Calculations on CsCdZn3As3 (Pmm2) with r2SCAN meta-GGA yield a lattice parameter a of 4.235 angstrom, a cell parameter along the b axis of 4.309 angstrom, a c-axis length of 10.77 angstrom, a theoretical density of 5.627 g/cc and an average nearest-neighbor distance of 2.708 angstrom. With MACE-MPA-0 (machine-learned potential), we obtain for VZnCd2In3 (C2/m) a formation enthalpy of 0.15 eV per atom. Calculations on TiSi₃NbC₅ (No. 156) (ε_[0001] = -1%, uniaxial) with GAM yield a DOS within ~0.2 eV of E_F of 0.307 states/eV per atom, a total energy per atom referenced to zero strain of 1.404 meV/atom and a σ_uniaxial (tensile > 0) of -3.371 GPa. With GGA-PBEsol, we obtain for Bi₂O₂S (No. 58) a median optical transition energy of 4.032 eV.